First-principles data

We ran DFT-r2SCAN on BYF (space group C2/m, No. 12) and found that its E_f is -4.43 eV atom⁻¹. When In5Se5Br (space group Pmn2_1, No. 31) is calculated with DFT-r2SCAN, the magnetic moment per atom is 0.00 μ_B/atom.